* solution-phase oxidation by HO2⁻ of the Si–Si linkage in SiF3–SiH2OH (a cluster mimicking silicon, with water as solvent), 3 additional explicit water molecules, 1 M etchant, stepwise oxidation: ωB97M-V/C-PCM//B3LYP-D4 (remark: this method missed its lab check) G(reactant complex) − G(separated reactants) at 25 °C -31.1 kJ/mol, G_rel of the 1st TS (Si–O formation with 3-fold H transfer, 25 °C, separated reactants as reference) -6.3 kJ/mol, Gibbs free energy change for forming the intermediate adduct from the separated reactants at 25 °C -71.1 kJ/mol, G_rel of TS2 (Si–O formation, Si–Si and O–O scission, 3 × H transfer, 25 °C, zero at isolated reactants) -35.9 kJ/mol, G(product complex) − G(separated reactants) at 25 °C -659.9 kJ/mol
* acidic hydrolysis of GeH3-H with H3O⁺ in aqueous solution (Ge–H bond scission), reactants plus 3 explicit H2O, etchant conc. 1 M, direct non-adduct route: ωB97M-V/SMD//B3LYP-D4 (remark: this method missed its lab check) G(reactant complex) − G(separated reactants) at 25 °C 31.9 kJ/mol, free energy barrier measured from the isolated reactants at 25 °C for forming Ge–O and breaking Ge–H with 2 H transfers 144.4 kJ/mol, G(product complex) − G(separated reactants) at 25 °C 24.4 kJ/mol
* Si-C bond breaking by H3PO4 in the water-solvated Si(OH)F2-CH3 cluster model of a low-permittivity organosilicate, 3 extra explicit H2O, [etchant] = 1 M, associative pathway: LC-ωPBE-D3(BJ)/SMD//B3LYP-D4 (remark: this method missed its lab check) G(reactant complex) − G(separated reactants) at 25 °C 20.2 kJ/mol, activation free energy from the separated reactants to the first transition state (Si–O bond formation) at 25 °C 48.1 kJ/mol, Gibbs free energy change for forming the intermediate adduct from the separated reactants at 25 °C 39.6 kJ/mol, relative Gibbs energy of TS2 at 25 °C (Si-C cleavage and 2 H transfers, separated reactants = 0) 164.3 kJ/mol, G(product complex) − G(separated reactants) at 25 °C -43.9 kJ/mol
* HF-induced splitting of Si(OH)3-OSi(OH)3 (SiO2 model cluster) at its Si–O bond under aqueous conditions, 6 extra explicit H2O, [etchant] = 1 M, associative pathway: ωB97M-V/C-PCM//B3LYP-D4 (remark: this method missed its lab check) G(reactant complex) − G(separated reactants) at 25 °C 14.7 kJ/mol, activation free energy from the separated reactants to the first transition state (Si–F bond formation) at 25 °C 55.5 kJ/mol, Gibbs free energy at 25 °C of adduct intermediate Int1 referenced to the infinitely separated reactants 36.2 kJ/mol, ΔG of TS2 vs. separated reactants (H transfer, 25 °C) 34.8 kJ/mol, G(INT2, adduct) − G(separated reactants) at 25 °C 31.1 kJ/mol, relative Gibbs energy of TS3 (Si-O scission, 25 °C, separated reactants = 0) 32.2 kJ/mol
* aqueous cleavage of the Si-Ge bond of Si(OH)-Ge at a corner of a ten-atom cage cut from silicon and capped with H, as on a (111) face, with Si elsewhere (a cluster model of SiGe) by F⁻, 3 extra explicit H2O, [etchant] = 1 M, associative pathway: ωB97M-V/SMD//B3LYP-D4 (remark: this method missed its lab check) G(reactant complex) − G(separated reactants) at 25 °C 19.9 kJ/mol, activation free energy from the separated reactants to the first transition state (Si–F bond formation) at 25 °C 38.3 kJ/mol, Gibbs free energy at 25 °C of adduct intermediate Int1 referenced to the infinitely separated reactants 22.4 kJ/mol, free energy of intermediate 2, with the bond cleaved and a new group on the centre, relative to the isolated reactants at 25 °C 20.5 kJ/mol, TS3 free energy referenced to the free reactants (H transfer, 25 °C) 55.6 kJ/mol, G(product complex) − G(separated reactants) at 25 °C -24.6 kJ/mol
* the aqueous cleavage of the Si-F bond of Si(OH)3-F by OH⁻, 4 further explicit waters, etchant at 1 mol/L, associative path: ωB97M-V/C-PCM//B3LYP-D4 (remark: this method missed its lab check) G(reactant complex) − G(separated reactants) at 25 °C -25.9 kJ/mol, G_rel of the 1st TS (Si–O formation with 2-fold H transfer, 25 °C, separated reactants as reference) 14.7 kJ/mol, Gibbs free energy change for forming the intermediate adduct from the separated reactants at 25 °C -25.3 kJ/mol, ΔG(isolated reactants → transition state 2) for cleavage of the Si–F bond at 25 °C -5.8 kJ/mol, G(product complex) − G(separated reactants) at 25 °C -42.6 kJ/mol
* Ta-O hydrolysis step in acidic wet etching of Ta2O5 (modeled by the TaO(OH)2-OTaO(OH)2 cluster) with aqueous H3O⁺, explicit solvation by 4 extra waters, 1 molar etchant, hydrolytic mechanism: ωB97M-V/C-PCM//B3LYP-D4 (remark: this method missed its lab check; includes the metal's uptake of water; the metal may hold too few waters; forms with a further bridge, which can be much lower, were left out) G(reactant complex) − G(separated reactants) at 25 °C -168.9 kJ/mol, Gibbs free energy of activation for Ta–O bond cleavage at 25 °C relative to the separated reactants -82.8 kJ/mol, G(product complex) − G(separated reactants) at 25 °C -124.9 kJ/mol
* silicon nitride wet-etch step in which water, aided by NH3, cleaves the Si-N bond of the model cluster Si(NH2)2F-N(SiH3)2 in aqueous solution, 3 extra explicit H2O, [etchant] = 1 M, associative pathway: r²SCAN-D4/SMD//B3LYP-D4 (remark: this method missed its lab check) G(reactant complex) − G(separated reactants) at 25 °C 24.9 kJ/mol, activation free energy from the separated reactants to the first transition state (Si–O bond formation) at 25 °C 42.8 kJ/mol, Gibbs free energy at 25 °C of adduct intermediate Int1 referenced to the infinitely separated reactants 27.2 kJ/mol, G(INT2, adduct) − G(separated reactants) at 25 °C 15.8 kJ/mol, relative free energy ΔG of the adduct INT3 at 25 °C with the separated reactants as reference -16.3 kJ/mol, ΔG_IM4 relative to the sum of the isolated reactants (adduct, T = 25 °C) 20.2 kJ/mol
* Cd–Se bond oxidation in Cd(OH)(H2O)2-SeH (CdSe cluster model) by aqueous Br2, 3 additional explicit water molecules, 1 M etchant, stepwise oxidation: r²SCAN-D4/SMD//B3LYP-D4 (remark: this method missed its lab check; includes the metal's uptake of water; the metal may hold too few waters) G(reactant complex) − G(separated reactants) at 25 °C -5.5 kJ/mol, ΔG of INT2 relative to the separated reactants (bond intact, oxidant cleaved, no new non-water ligand on the metal, 25 °C) -88.5 kJ/mol, Gibbs energy of the third intermediate relative to the separated reactants (with the bond whole and no new group other than water on the metal after the oxidant has split, 25 °C) -121.7 kJ/mol, free energy ΔG at 25 °C of transition state 4 (formation of the Cd-Br bond) relative to the free reactants -119.8 kJ/mol, Gibbs energy of the fourth intermediate relative to the separated reactants (with the bond whole and a new group other than water on the metal after the oxidant has split, 25 °C) -122.5 kJ/mol, G(product complex) − G(separated reactants) at 25 °C -157.8 kJ/mol
* Ga–As bond oxidation in Ga(OH)2(H2O)-AsH2 (GaAs cluster model) by aqueous Cl2, 3 additional explicit water molecules, 1 M etchant, stepwise oxidation: ωB97M-V/SMD//B3LYP-D4 (remark: this method missed its lab check; includes the metal's uptake of water; the metal may hold too few waters) G(reactant complex) − G(separated reactants) at 25 °C 9.3 kJ/mol, Gibbs energy of the intermediate relative to the separated reactants (with the bond whole and no new group other than water on the metal after the oxidant has split, 25 °C) -197.2 kJ/mol, Gibbs energy of the second transition state relative to the separated reactants, Ga–Cl forms and Ga–As breaks, 25 °C -193.3 kJ/mol, G(product complex) − G(separated reactants) at 25 °C -302.2 kJ/mol
* O–O-preserving pathway for Nb–N cleavage by H2O2(aq) in a NbO(OH)2-NHNbO(OH)2 cluster representing the oxidized surface of niobium nitride, plus 3 explicit H2O, etchant conc. 1 M, route beginning with attachment of the incoming group to the metal: ωB97M-V/SMD//B3LYP-D4 (remark: this method missed its lab check; includes the metal's uptake of water; the metal may hold too few waters; forms with a further bridge, which can be much lower, were left out) G(reactant complex) − G(separated reactants) at 25 °C -59.8 kJ/mol, Gibbs free energy of the first intermediate (bond intact, new non-water ligand on the metal) relative to the separated reactants at 25 °C -73.9 kJ/mol, ΔG of TS2 vs. separated reactants (H transfer, 25 °C) -68.1 kJ/mol, Gibbs free energy of the second intermediate (bond intact, new non-water ligand on the metal) relative to the separated reactants at 25 °C -74.2 kJ/mol, Gibbs energy ΔG at 25 °C of transition state 3 (niobium–nitrogen bond cleavage accompanied by hydrogen transfer) referenced to infinitely separated reactants -66.6 kJ/mol
* Sc–N bond cleavage in ScCl2(H2O)-NHSc(OH)2(H2O) (a cluster model of ScN) by HF together with H3O⁺ in aqueous solution, extra explicit H2O: 3, etchant: 1 mol/L, preassociated, pathway: metal binds incoming ligand first: ωB97M-V/SMD//B3LYP-D4 (remark: this method missed its lab check; includes the metal's uptake of water; the metal may hold too few waters; forms with a further bridge, which can be much lower, were left out) G(reactant complex) − G(separated reactants) at 25 °C -176.2 kJ/mol, activation free energy from the separated reactants to the first transition state (Sc–F bond formation) at 25 °C -148.4 kJ/mol, G_rel of the intermediate after coordination of a new non-water ligand to the metal and before bond cleavage (25 °C, reference: separated reactants) -210.5 kJ/mol, G(product complex) − G(separated reactants) at 25 °C -278.3 kJ/mol